First-principles data

LiZnBN<sub>2</sub> (I-4m2); the RPA on formation and cohesion (on PBEsol's orbitals); formation energy E<sub>f</sub> at the RPA level -0.65 eV atom⁻¹; E<sub>coh</sub> (RPA) 4.18 eV atom⁻¹
LiCu<sub>2</sub>Ge (Fm-3m); the RPA on formation and cohesion (on PBEsol's orbitals); formation energy E<sub>f</sub> at the RPA level -0.20 eV atom⁻¹; E<sub>coh</sub> (RPA) 3.09 eV atom⁻¹
NiAs-type palladium monotelluride; the RPA on formation and cohesion (on PBEsol's orbitals); formation energy E<sub>f</sub> at the RPA level -0.35 eV atom⁻¹; E<sub>coh</sub> (RPA) 3.19 eV atom⁻¹; vs observed: formation enthalpy = -39 kJ/mol (298 K), cohesive energy = 3.24 eV per atom (heats of formation)
ZrAu<sub>3</sub> (Pmmn); the RPA on formation and cohesion (on PBEsol's orbitals) (remark: from hcp Zr); formation energy E<sub>f</sub> at the RPA level -0.53 eV atom⁻¹
rubidium silver bismuth chloride (I4/m); the RPA on formation and cohesion (on PBEsol's orbitals); formation energy E<sub>f</sub> at the RPA level -1.46 eV atom⁻¹; E<sub>coh</sub> (RPA) 2.77 eV atom⁻¹
Mg<sub>3</sub>SbN (Pm-3m); the RPA on formation and cohesion (on PBEsol's orbitals); formation energy E<sub>f</sub> at the RPA level -0.76 eV atom⁻¹; E<sub>coh</sub> (RPA) 3.09 eV atom⁻¹
purple plague (AuAl2) (Fm-3m); the RPA on formation and cohesion (on PBEsol's orbitals); formation energy E<sub>f</sub> at the RPA level -0.45 eV atom⁻¹; E<sub>coh</sub> (RPA) 3.66 eV atom⁻¹; vs observed: formation enthalpy = -30.2 kcal/mol (298 K)
L21-Ni<sub>2</sub>TiAl; the RPA on formation and cohesion (on PBEsol's orbitals) (remark: from hcp Ti); formation energy E<sub>f</sub> at the RPA level -0.60 eV atom⁻¹
Rh<sub>3</sub>H<sub>8</sub> (Pm-3m); the RPA on formation and cohesion (on PBE's orbitals); formation energy E<sub>f</sub> at the RPA level 0.12 eV atom⁻¹; E<sub>coh</sub> (RPA) 3.07 eV atom⁻¹
Li3GaSn2 (I41/amd); the RPA on formation and cohesion (on PBEsol's orbitals) (remark: from white Sn); formation energy E<sub>f</sub> at the RPA level -0.36 eV atom⁻¹
ScZnAl (P6<sub>3</sub>mc); the RPA on formation and cohesion (on PBEsol's orbitals); formation energy E<sub>f</sub> at the RPA level -0.45 eV atom⁻¹; E<sub>coh</sub> (RPA) 3.09 eV atom⁻¹
CaY<sub>2</sub>ZrO<sub>6</sub> (R3); the RPA on formation and cohesion (on PBEsol's orbitals) (remark: from hcp Zr); formation energy E<sub>f</sub> at the RPA level -3.66 eV atom⁻¹